Q: What does hybrid DFT (HSE06) give for a substitutional Rh impurity in diamond cubic elemental silicon in Fd-3m (charge 0, spin 1/2, about C3v symmetry, nucleus: Si with 1 Rh at 2.34 Å and 3 Si at 2.34 Å, with the most spin) (remark: sensitive to the k-mesh; the isotropic part lacks core polarization)?
A: The A_iso(²⁹Si) is -91.7 MHz and the anisotropic ²⁹Si hyperfine constant b (A∥ = a + 2b) is -28.0 MHz.